First-principles data

Q: What does DFT-PBEsol give for CrRh2 (P63/mmc)?
A: The lattice parameter a is 2.643 Å, the lattice parameter c is 12.71 Å, the mass density is 11.13 g cm⁻³, the average nearest-neighbor distance ⟨dNN⟩ is 2.510 Å and the shortest interatomic contact is 2.510 Å.

Task: estimate the DFT-PBEsol result for the (101) surface of Rb2TcCl2Br4 (I4/mmm) (17.5 Å film).
Answer: surface energy σ 0.1 J/m^2

Task: estimate the r2SCAN+rVV10 result for ZnCo₂Ge (P4/mmm).
Answer: volume per atom 11 A^3/atom

Task: estimate the hybrid DFT (HSE06) result for S substituting for O (4-fold site) in GdO2 (C2/m) (1 in 16).
Answer: calculated largest energy gap near the Fermi level 4.715 eV, calculated E_LUMO − E_HOMO 4.715 eV, total magnetization of the cell 56 Bohr magnetons and highest spin magnetic moment among all atomic sites 6.948 Bohr magnetons

Task: estimate the vdW-DF2 result for the GaZn₄Pt₅ (101) surface (P4/mmm) (11.2 Å film) (remark: doubtful: it includes the strain energy of another functional's geometry).
Answer: surface energy σ 0.6 J/m^2

Task: estimate the PET-OMat-S (machine-learned potential) result for the (110) surface of VPtGa (I4mm) (9.8 Å film).
Answer: surface energy σ 1.7 J/m^2

Task: estimate the DFT-PBEsol result for the MgSr₈Ba₂ (001) surface (C2/m) (8.7 Å film).
Answer: surface energy σ 0.5 J/m^2

Q: What does DFT-PBEsol give for AlCoRh₂ (Fm3̄m)?
A: The lowest zone-center optical phonon frequency (negative if imaginary) is 196.6 cm^-1.

Q: What does MACE-MPA-0 (machine-learned potential) give for AlCr₂ (P3̄m1)?
A: The volume per atom is 12 A^3/atom.

Task: estimate the DFT (r2SCAN) result for a two-dimensional crystal of PdCr₂Te₆ (P3̄1m) (1 layer).
Answer: total magnetic moment per atom 0.6 μB/atom

Task: estimate the r2SCAN+rVV10 result for the point defect Cd_Fe (site 2 of 2) in 6H-FeBaO₃ (1 in 6).
Answer: density of electronic states g(E) within roughly 0.4 eV on either side of the Fermi level 0.150 states/eV per atom, electron spin polarization in an energy window around EF -6.27 %, total magnetization of the cell 17.99 Bohr magnetons and highest spin magnetic moment among all atomic sites 3.746 Bohr magnetons

Task: estimate the PET-OMat-S (machine-learned potential) result for MnFe5 (P6/mmm) (remark: doubtful: the cell and its end members may not have kept one structure).
Answer: mixing enthalpy (reference states: Fe and Mn, both in space group P6/mmm) 3.520 meV atom⁻¹

Task: estimate the DFT-PBEsol result for the point defect Mn_Mo (next to 2 Mo and 6 Ta) in Mo₂Ta (P3̄m1) (1 in 24).
Answer: density of electronic states g(E) within roughly 0.4 eV on either side of the Fermi level 0.560 states/eV per atom

Q: What does hybrid DFT (HSE06) give for the Ag₂GeS₂Te (100) surface (Imm2) (8.3 Å film)?
A: The calculated minimum direct band gap is 2.024 eV.

Task: estimate the rev-vdW-DF2 result for the (110) surface of PtAgCu2 (P4/mmm) (3.9 Å film) (remark: doubtful).
Answer: work function Φ 5.3 eV

Task: estimate the MACE-MPA-0 (machine-learned potential) result for BiSnSc₄ (Imma).
Answer: ΔEf -0.6 eV per atom